Computed values

[r2SCAN] diamond cubic Si, complex formed by a N interstitial and a substitutional Se atom (N_i–Se_Si), charge +1 (remark: such values missed their lab check; one k-point can split like atoms by about 0.3 eV; the frozen core may make Si's shifts 10 to 20% too large): initial-state shift in Si 2p core-electron binding energy (ΔCEBE) from its perfect-crystal value, for a single atom 1.1 Å from the defect center = 0.52 eV, initial-state shift in Si 2p core-electron binding energy (ΔCEBE) from its perfect-crystal value, for a single atom 1.8 Å from the defect center = 0.10 eV, average change in silicon 2p binding energy from its perfect-crystal value for 2 atoms 2.9 Å from the defect center (initial-state approximation) = 0.17 eV, average change in silicon 2p binding energy from its perfect-crystal value for 2 atoms 3.4 Å from the defect center (initial-state approximation) = 0.07 eV, average change in silicon 2p binding energy from its perfect-crystal value for 2 atoms 3.5 Å from the defect center (initial-state approximation) = 1.11 eV, initial-state shift in Si 2p core-electron binding energy (ΔCEBE) from its perfect-crystal value, for a single atom 4.0 Å from the defect center = 0.23 eV
[r2SCAN] β-Si3N4, complex formed by a Si-on-N antisite defect and B at the Si position (Si_N–B_Si), charge +2, on the N site with 3 Si at 1.73 Å (remark: such values missed their lab check; the frozen core may make Si's shifts 10 to 20% too large): initial-state shift in Si 2p core-electron binding energy (ΔCEBE) from its perfect-crystal value, for a single atom 1.2 Å from the defect center = 0.84 eV, initial-state shift in Si 2p core-electron binding energy (ΔCEBE) from its perfect-crystal value, for a single atom 2.6 Å from the defect center = 1.92 eV, initial-state shift in Si 2p core-electron binding energy (ΔCEBE) from its perfect-crystal value, for a single atom 2.8 Å from the defect center = 0.75 eV, initial-state shift in Si 2p core-electron binding energy (ΔCEBE) from its perfect-crystal value, for a single atom 3.0 Å from the defect center = 0.45 eV, initial-state Si 2p BE shift vs. pristine bulk (one atom at 3.1 Å from the defect center, lower-valued of 2 distinct environments there) = 1.06 eV, initial-state Si 2p core-level shift (CLS, binding-energy scale) from pristine bulk for one atom in the shell 3.1 Å from the defect center, higher in value of the shell's 2 site classes = 1.46 eV
[r2SCAN] 4H-SiC, complex formed by P at the Si position and O at the C position (P_Si–O_C), 4H polytype, charge +1, on the Si site with 4 C at 1.88 to 1.89 Å and the C site with 4 Si at 1.88 to 1.90 Å (remark: such values missed their lab check): average change in silicon 2p binding energy from its perfect-crystal value for 2 atoms 3.3 Å from the defect center (initial-state approximation) = 0.43 eV, average change in carbon 1s binding energy from its perfect-crystal value for 2 atoms 3.5 Å from the defect center (initial-state approximation) = 0.40 eV, average change in carbon 1s binding energy from its perfect-crystal value for 2 atoms 3.7 Å from the defect center (initial-state approximation) = 0.29 eV, average change in silicon 2p binding energy from its perfect-crystal value for 2 atoms 4.2 Å from the defect center (initial-state approximation) = 0.15 eV
[r2SCAN] alpha-quartz SiO2 in P3221, Zr on Si's site, charge 0 (remark: such values missed their lab check; the frozen core may make Si's shifts 10 to 20% too large): initial-state shift in Si 2p core-electron binding energy (ΔCEBE) from its perfect-crystal value, for a single atom 3.2 Å from the defect center = -0.22 eV, average change in silicon 2p binding energy from its perfect-crystal value for 3 atoms 3.3 Å from the defect center (initial-state approximation) = -0.26 eV